Calculations on the reaction WCl5 → WCl4* + Cl* (dissociative adsorption) on uncovered Pd(111) surface (1.05 nm² slab cell) with r²SCAN+rVV10 (remark: its electronic state is in doubt; r2SCAN+rVV10's magnetism here may be an artefact) yield a transition-state interatomic distance of the W–Cl bond broken in the reaction of 3.10 angstrom and a minimum possible magnitude of the imaginary frequency at the saddle point of 54 cm⁻¹.